Calculated properties

## bare W(110) against β-Si$_3$N$_4$(0001) with OH and NH densities of 6.0 and 6.0 nm⁻², initial uptake of tetrakis(dimethylamido)hafnium after the inhibitor butanal (100 Pa; a full layer wherever it stays), precursor partial pressure 10 Pa
transition-state theory on optB88-vdW//r2SCAN+rVV10 (no better than guessing on published processes) results
remark: r2SCAN+rVV10 missed its lab check on sticking probabilities; first steps on ideal surfaces, not a film's selectivity; the slab has a lower form; this approach missed its lab check on selectivity; uptake on W(110) may be too high
log₁₀ of the uptake selectivity ratio, W(110) over hydroxylated Si$_3$N$_4$, at 150 °C: -16.1
log₁₀ of the uptake selectivity ratio, W(110) over hydroxylated Si$_3$N$_4$, at 250 °C: -15.1
log₁₀ of the uptake selectivity ratio, W(110) over hydroxylated Si$_3$N$_4$, at 350 °C: -14.3